DFT results

| Formula | Symmetry | Theory | Result |
|---|---|---|---|
| Mg2ZrLi | P4/mmm | LDA | E_form 0.0 eV per atom |
| Al2GaAs3 | R3 | r²SCAN+D3(BJ) | cell volume per atom 23 Å³ per atom |